We ran PBEsol on wurtzite-structure AlN with 4.17% of its cation sites occupied by Nd (stress-free, one quasi-random Al46Nd2N48 cell, uniform polarization reversal through the layered hexagonal structure) (remark: the same calculation in r2SCAN+rVV10 missed its lab check; real films switch at far lower fields) and found that its intrinsic coercive field from the path's steepest slope (forward) is 27.8 MV/cm and its intrinsic coercive field from the path's steepest slope (backward) is 28.5 MV/cm.
We ran r²SCAN+rVV10 on polar orthorhombic (Pca21) HfO2 with Sc on 6.25% of the cation sites and compensating vacancies on 1.56% of the O sites ((111) film at 0% biaxial strain, one quasi-random Hf30Sc2O63 cell, uniform polarization reversal with the polar and spacer layers swapping roles) (remark: this method missed its lab check; real films switch at far lower fields) and found that its intrinsic coercive field from the path's steepest slope (forward) is 16.0 MV/cm and its intrinsic coercive field from the path's steepest slope (backward) is 14.9 MV/cm.